Computed values

When amorphous germanium-arsenic-selenium (22 at.% Ge, 44 at.% As and 34 at.% Se) is calculated with r2SCAN+rVV10 (remark: a learned potential made the glass), the harmonic c_V at 500 K is 0.322 J/(g K) and the harmonic c_V at 600 K is 0.324 J/(g K).